Q: What does r2SCAN+rVV10 give for a 3-atom Ir cluster on Si(100)-(2×1), with one NH2 and one H on each dimer, and every NH2 on the same side of the row (lowest form found, including any reaction with the surface) (remark: this method missed its lab check; an atom lies within the surface; may include a change of the surface itself; it reacts with the surface, and a lower structure may well be missing)?
A: The energy released per atom when isolated adatoms aggregate into the cluster (positive if exothermic) is 0.39 eV.

Task: estimate the PBEsol result for a 6-atom Cu cluster on TiN(111), with a full layer of F in the places of the next N (lowest form found, unreacted with the surface) (remark: the same calculation in r2SCAN+rVV10 missed its lab check; an idealized termination).
Answer: energy released per atom when isolated adatoms aggregate into the cluster (positive if exothermic) 2.12 eV, detachment energy of one atom to an isolated adatom 3.02 eV, formation energy per atom with respect to bulk metal 1.89 eV, per-atom atomisation energy of the adsorbed cluster into gas-phase atoms, leaving the clean slab 2.19 eV, fragmentation energy, N → 4 + 2 atoms, both fragments adsorbed 2.94 eV and fragmentation energy, N → 3 + 3 atoms, both fragments adsorbed 3.43 eV

Task: estimate the rev-vdW-DF2 result for a 5-atom Al cluster on hydroxylated α-Al2O3(0001), with 15.3 bridging OH per nm² (lowest form found, unreacted with the surface) (remark: the same calculation in r2SCAN+rVV10 missed its lab check; rests on an intact structure that is metastable against reacting with the surface).
Answer: energy released per atom when isolated adatoms aggregate into the cluster (positive if exothermic) 1.05 eV, formation energy per atom with respect to bulk metal 1.07 eV, per-atom atomisation energy of the adsorbed cluster into gas-phase atoms, leaving the clean slab 2.28 eV and fragmentation energy, N → 3 + 2 atoms, both fragments adsorbed 2.55 eV

Task: estimate the r2SCAN+rVV10 result for Mo_2 on α-cristobalite SiO$_2$(101) with 4.9 Cl/nm² (best structure from the search, no reaction with the substrate) (remark: this method missed its lab check; rests on an intact structure that is metastable against reacting with the surface).
Answer: energy released per atom when isolated adatoms aggregate into the cluster (positive if exothermic) 1.26 eV, detachment energy of one atom to an isolated adatom 2.52 eV, formation energy per atom with respect to bulk metal 4.49 eV and per-atom atomisation energy of the adsorbed cluster into gas-phase atoms, leaving the clean slab 1.50 eV

Task: estimate the RPBE result for Mn_6/c-TaN(100) (clean surface, distorted cubic substrate) (best structure from the search, no reaction with the substrate) (remark: the same calculation in r2SCAN+rVV10 missed its lab check; a larger cell may hold a lower, longer shape; rests on an intact structure that is metastable against reacting with the surface; a soft, vacancy-free slab, unlike the real crystal).
Answer: energy released per atom when isolated adatoms aggregate into the cluster (positive if exothermic) 0.73 eV, detachment energy of one atom to an isolated adatom 0.81 eV, per-atom atomisation energy of the adsorbed cluster into gas-phase atoms, leaving the clean slab 2.33 eV, fragmentation energy, N → 4 + 2 atoms, both fragments adsorbed 1.40 eV and fragmentation energy, N → 3 + 3 atoms, both fragments adsorbed 1.44 eV